DFT results

Compound & Space group & System & Functional & Strain along the plane normal under 9% biaxial strain [%] & Strain along the plane normal under 9.5% biaxial strain [%] & Strain along the plane normal under 10% biaxial strain [%] \\
\hline
cubic molybdenum & Im-3m, No. 229 & under equibiaxial tensile strain in the (100) plane, relaxed along the normal & r2SCAN & -6.5 & -7.5 & -9.2 \\